Y2Al3Si2 (C2/m) by r²SCAN -> unscreened free-carrier plasma energy ħω_p 4.30 eV, unscreened plasma energy (minimum over polarisation directions) 3.85 eV, energy of the lowest-lying plasmon 15.49 eV, total solar absorptance of an opaque surface 41 %, visible light transmittance of a 10 nm film 16 %, energy width ΔE of the hyperbolic window 0.00 eV
SrFeNb$_2$N$_4$ (Cmcm) by r²SCAN -> max. atomic-sphere spin moment m$_s$ 2.35 μ_B
Sr$_2$AgCuSe$_2$F$_2$ (P$\bar{4}$m2) by r²SCAN -> ρ$_{calc}$ 5.86 g/cm³
MgIr3In2 (P4/mmm) by r²SCAN -> imaginary part of the dielectric constant due to interband transitions at 3 eV 12, imaginary part of the dielectric constant due to interband transitions at 5 eV 6.2